{"formula": "monoclinic BaTi2TeO8", "sg": "C2/m, monoclinic", "xc": "DFT-r2SCAN", "occupation n_5p per Te atom": 1.2, "occupied Te 5p band center relative to the valence band maximum [eV]": -5.37, "occupation n_2p per O atom": 5.0, "occupied O 2p band center relative to the valence band maximum [eV]": -1.85}
{"formula": "Ba3SrPa2N6", "sg": "C2/m", "xc": "DFT-r2SCAN", "occupation n_5p per Ba atom": 5.9, "occupied Ba 5p band center relative to the valence band maximum [eV]": -13.06, "occupation n_6d per Pa atom": 2.1, "occupied Pa 6d band center relative to the valence band maximum [eV]": -2.55, "occupation n_5f per Pa atom": 1.6, "occupied Pa 5f band center relative to the valence band maximum [eV]": -1.46}
{"formula": "tetragonal calcium iridium zinc silicide Ca2Ir3ZnSi4", "sg": "P-4m2, tetragonal", "xc": "DFT-r2SCAN", "density of electronic states at ε_F [per eV per atom]": 0.49}
{"formula": "orthorhombic copper iron iridium sulfide CuFeIrS4", "sg": "Imma, orthorhombic", "xc": "DFT-r2SCAN", "minimum copper–sulfur bond distance d_min [Å]": 2.26, "minimum iron–sulfur bond distance d_min [Å]": 2.32, "minimum iridium–sulfur bond distance d_min [Å]": 2.36}